Simulation summary

HSE06 ΔSCF on r2SCAN+rVV10 geometries run on hydroxylated m-HfO2(-111) with terminal and bridging OH coverages of 2.3 and 2.3 nm⁻², C atom (bonded to H, C and 2 Co) of intact adsorbed dicobalt hexacarbonyl tert-butylacetylene, adsorbed at an areal density of 0.76/nm² (remark: its lab check passed, but had no case like this; less sure, as electrons probably drifted into a level that the hole pulls down) finished: core-level C 1s binding energy (from the vacuum level of the adsorbate-free surface, calibrated to one measured line) = 289.91 eV
hybrid DFT (HSE06) run on complex of Cr_Mo and a nearby H adatom in unsupported monolayer 2H-MoTe2 (remark: the same atoms are lower as another defect; a charge is only barely stable; such values missed their lab check) finished: transition level above valence band (+1/0) = 0.12 eV, transition level below conduction band (+1/0) = 1.45 eV, transition level relative to the vacuum level (+1/0) = -5.10 eV
DFT (r2SCAN) run on ZnO (P63mc) with Mo on 6.25% of the Zn sites (2.6×10²¹ cm⁻³), periodic array of neutral dopants, at the undoped r2SCAN lattice, site symmetry m, no spin-orbit coupling (remark: not checked against measurements; another form is close in energy, and other methods may prefer it) finished: mean energy of the second-lowest minority-spin Mo d level in the conduction band (above the valence band edge) = 4.40 eV, bottom of the second-lowest minority-spin Mo d level in the conduction band (above the valence band edge) = 3.76 eV, top of the second-lowest minority-spin Mo d level in the conduction band (above the valence band edge) = 6.22 eV, filling of the second-lowest minority-spin Mo d level in the conduction band = 0.0 %, share on Mo of the second-lowest minority-spin Mo d level in the conduction band = 60 %
DFT (r2SCAN) run on corundum (aluminium oxide), N–Cu defect pair (N(O)–Cu(i)), charge 0, C1 symmetry, local vibrational mode: the only one (remark: may lie within the host's longitudinal optical band) finished: share of the mode's kinetic energy (on the defect's N) = 0.62, share of the mode's kinetic energy (on an Al 1.85 Å from the defect's N) = 0.05, share of the mode's kinetic energy (on an Al 1.89 Å from the defect's N) = 0.04, angle of the motion from the c axis (for the defect's N) = 46 degrees
RPBE//r2SCAN+rVV10 run on clean Rh(111), reaction CCTBA → CO* + C11H10Co2O5* (dissociative adsorption), surface supercell of 0.99 nm² (remark: r2SCAN+rVV10 missed its lab check on barriers; its electronic state is in doubt; r2SCAN+rVV10's magnetism here may be an artefact) finished: activation barrier (from the adsorbed state) = 0.02 eV, transition-state energy (relative to the separated reactants) = -0.75 eV
LAK on r2SCAN geometries run on amorphous multicomponent oxide with In, Ga and Zn cations in a mole ratio of 1:2:1, O atom (bonded to 2 In, 1 Ga and 1 Zn; 3.27 Å from the defect) at interstitial H (charge -1; as H on metal; nearest metals Zn at 1.7 Å, Ga at 1.9 Å, Zn at 2.4 Å, Ga at 2.5 Å and In at 3.4 Å) (remark: such values missed their lab check; a learned potential made the glass; usually not the lowest form at this charge; the sign means little, as η is near 1) finished: quadrupole coupling C_Q of ¹⁷O = -2.93 MHz
r2SCAN with half a core hole run on a-Ga-Zn-O (cation ratio Ga:Zn = 5:1), O atom (neighbours Ga at 1.90 Å (which has 4 O), Ga at 1.90 Å (5 O), Ga at 2.12 Å (5 O), Zn at 2.14 Å (4 O); 3.09 Å from the defect) at an O vacancy (charge +2; the missing O was bonded to 3 Ga and 1 Zn; nearest metals Ga at 2.1 Å, Ga at 2.3 Å, Ga at 2.8 Å, Zn at 2.9 Å and Ga at 3.1 Å), broadening of 1 eV, energy axis shifted so the ZnO peak matches experiment (remark: not checked against measurements; a learned potential made the glass; includes a lasting rearrangement of the glass) finished: peak cross-section of the O K-edge absorption (1st of 2 peaks) = 0.96 Mb, peak cross-section of the O K-edge absorption (2nd of 2 peaks) = 1.45 Mb
DFT (r2SCAN) run on BAs (boron monoarsenide) [No. 216], interstitial beryllium at the 90° Shockley partial with an boron core, Burgers vector 1/6⟨112⟩, line along ⟨110⟩, glide plane (111), core structure: glide set, with the double-period reconstruction, one defect per 13.5 Å of line (remark: not checked against measurements) finished: transition level above the bulk valence band (+2/+1, in the bulk) = 0.86 eV, transition level above the bulk valence band (+1/0, in the bulk) = 1.22 eV
rev-vdW-DF2//r2SCAN+rVV10 run on BCl3 on the SrO-terminated, hydroxylated tetragonal SrTiO3(001) surface (3.3 nm⁻² OH bridging two Sr atoms, 3.3 nm⁻² lattice OH), adsorbed as the whole molecule, 0.83 per square nanometre (remark: not checked against measurements; the real surface's reconstruction is left out; the surface is metastable, as it has a lower form; at best metastable, as a reacted form is lower in r2SCAN+rVV10; a bond of the surface opens) finished: adsorption energy (negative if bound) = -2.98 eV
DFT (r2SCAN) run on amorphous Ga2O3 (a-Ga2O3), Ga atom (neighbours O at 1.85, 1.85, 1.87 and 1.88 Å; nearest metal Ga at 2.85 Å; 2.23 Å from the defect) at an O vacancy (charge +2; the missing O was bonded to 3 Ga; nearest metals Ga at 2.2 Å, Ga at 2.5 Å, Ga at 2.5 Å, Ga at 3.0 Å and Ga at 3.6 Å) (remark: such values missed their lab check; a learned potential made the glass) finished: quadrupole coupling C_Q of ⁷¹Ga = 17.7 MHz, field-gradient asymmetry η = 0.77
r2SCAN+rVV10 run on α-cristobalite SiO2(101) surface with 4.9 single silanol groups per nm², C atom (in C4H10AlO3; bonded to 2 H, C and Al) of the adsorbed product of the step O-AlEt2* + O3 → O-AlEt(OOOEt)* (earlier: AlEt3 monomer binds at O-H and loses Et as C2H6), adsorbed at an areal density of 0.61/nm² (remark: the product may have lower forms) finished: bond length C-H = 1.10 Å, bond length C-C = 1.54 Å, bond length C-Al = 1.94 Å, height above the adsorbate-free surface's top heavy atom = 2.3 Å
hybrid DFT (HSE06) run on beta-trisilicon tetranitride, Ti–vacancy defect pair (Ti(Si)–Va(N)), 3-fold Si-coordinated N site, mean distance 1.73 Å, total magnetic moment 1 μB for q = 0 and 0 μB for q = -1 finished: mass-weighted displacement ΔQ between the charge states (0/-1) = 1.67 amu^½ Å, largest displacement of an atom between the charge states (0/-1) = 0.16 Å
TASK on r2SCAN geometries run on AlN (P63mc) with Si on 2.78% of the Al sites (1.3×10²¹ cm⁻³), periodic array of neutral dopants, at the undoped r2SCAN lattice, site symmetry m, no spin-orbit coupling (remark: not checked against measurements; another form is close in energy, and other methods may prefer it) finished: shift on doping of the lowest level into which the conduction band edge splits (majority spin) = -1.348 eV, spectral weight of the lowest level into which the conduction band edge splits (majority spin) = 14 %, shift on doping of the second-lowest level into which the conduction band edge splits (majority spin) = 0.011 eV, spectral weight of the second-lowest level into which the conduction band edge splits (majority spin) = 81 %
r2SCAN+rVV10 run on polar o-phase (Pca21) HfO2 (100) film with 6 layers of metal ions and vacuum on both sides, polar axis along c, 1×2 supercell, clean surfaces, 2 Dy substituting for Hf in the outermost cation layer, 1 O vacancy, both per 51 Å² supercell (remark: not checked against measurements; the doped film is only metastable) finished: mean change on doping in the bond vectors of cation layer 1 (counted from the face near the dopants) = 0.55 Å, mean change on doping in the bond vectors of cation layer 2 (counted from the face near the dopants) = 0.15 Å, mean change on doping in the bond vectors of cation layer 3 (counted from the face near the dopants) = 0.04 Å, mean change on doping in the bond vectors of cation layer 4 (counted from the face near the dopants) = 0.01 Å, mean change on doping in the bond vectors of cation layer 5 (counted from the face near the dopants) = 0.01 Å, mean change on doping in the bond vectors of cation layer 6 (counted from the face near the dopants) = 0.01 Å
DFT (r2SCAN) run on Ge (germanium), In–In defect pair (In(Ge)–In(Ge)), N↑ − N↓ equivalent to 0 μB at q = 0 and 1 μB at q = -1 (remark: the pair isn't bound at some charges; such values missed their lab check) finished: relaxation energy (charge 0, from the geometry of charge -1) = 0.04 eV, Huang Rhys factor (charge 0, from the geometry of charge -1) = 2.9, effective phonon energy (charge 0, along the 0/-1 configuration coordinate) = 13 meV, relaxation energy (charge -1, from the geometry of charge 0) = 0.10 eV, Huang Rhys factor (charge -1, from the geometry of charge 0) = 5.8, effective phonon energy (charge -1, along the 0/-1 configuration coordinate) = 17 meV
rev-vdW-DF2 run on solid C2F6Te2 (SMILES FC(F)(F)[Te][Te]C(F)(F)F), P21/c molecular crystal with 4 formula units in the primitive unit cell (remark: this method missed its lab check on differences between like compounds; probably too high, as the crystal has no thermal expansion or disorder) finished: sublimation entropy at 298 K and 1 bar = 202 J/(mol K)
PBEsol ΔSCF on HSE06 geometries run on Al2O3 on (001) silicon, Si atom (bonded to 4 Si at 2.35 to 2.37 Å; 4.1 Å from the defect's centre; 8.6 Å into the Si from the interface) at interstitial H (charge +1; 7.8 Å into the Si from the interface) in a stack (remark: atoms' shifts narrowly missed their lab check; one small model of the interface; the frozen core made Si's shifts 12% too large in test molecules) finished: core-level Si 2p binding-energy shift (relative to the same atom without the defect) = 0.31 eV, initial-state part of the Si 2p shift (relative to the same atom without the defect) = 0.32 eV, final-state (screening) part of the Si 2p shift (relative to the same atom without the defect) = -0.01 eV
DFT (r2SCAN) run on an extra Al atom in amorphous Hf2Si2O5N2, charge +1, mean over cells (remark: not checked against measurements; a learned potential made the glass; a lower path may be missing; charge or spin leaves the guest in some cells) finished: barrier to migrate 10 Å from its lowest site = 3.72 eV
PBEsol at r2SCAN's lattice run on hexagonal lanthanum(III) oxide [No. 164], N–vacancy defect pair (N(O)–Va(La)), charge +1, at a 4-fold site of O, C1 symmetry, local vibrational mode: the highest of 3 (remark: its lab check passed, but had no case like this) finished: harmonic wavenumber = 1043 cm-1
ωB97X-D3(BJ) run on the gas-phase protolysis SiHI(CH3)2 + HI → SiHI2CH3 + CH4 finished: Si-I distance (new bond in the first product) = 2.42 Å, Si-I Mayer bond order (new bond in the first product) = 1.16, Hirshfeld charge on the Si in the first product = 0.27 e, H-C distance (new bond in the second product) = 1.10 Å, H-C Mayer bond order (new bond in the second product) = 1.00
r2SCAN+rVV10//rev-vdW-DF2 run on CH3 adsorbed on Si-terminated CoSi2(111) precovered with 1.8 PF3 per nm², 1.12 nm² cell (remark: the same calculation in rev-vdW-DF2 missed its lab check on clean surfaces) finished: adsorption energy (negative if bound) = -2.25 eV, change in adsorption energy from the clean surface (positive if weaker) = 0.09 eV
PBEsol on rescaled r2SCAN geometries run on Cu [Fm-3m], cleavage through a sheet of Mo on Cu sites in the (100) plane, 3.92 Mo per nm² or 1 per 4 primitive cells of the plane, neutral cell, cut between atomic planes 1.79 Å apart (remark: the same calculation in r2SCAN missed its lab check; may be of another magnetic state) finished: change in the relaxed work of separation per Mo atom (its segregation energy from the crystal to the new surface, negative if it embrittles) = 0.60 eV, relative change in the relaxed work of separation (from the pure crystal's) = 10.4 %
DD-RSH-CAM run on zinc-blende AlP [F-43m], Rh on Al's site finished: zero phonon line (electron capture at charge +1) = 1.67 eV, relaxation energy (electron capture at charge +1) = 0.32 eV, mean phonon energy (electron capture at charge +1) = 34 meV, lower bound on the Huang Rhys factor (electron capture at charge +1) = 9.3, classical barrier to nonradiative capture (electron capture at charge +1) = 1.43 eV, emission peak if radiative (electron capture at charge +1) = 1.35 eV
DFT (r2SCAN) run on TaSi2 (tantalum disilicide) [No. 180], free-standing (0001) slab, 0.87 nm thick,, 4-atomic-layer-thick film (remark: not checked against measurements) finished: excess energy over the bulk crystal (0 K) = 0.513 eV/atom, excess energy per nominal surface area (0 K) = 2.49 J/m²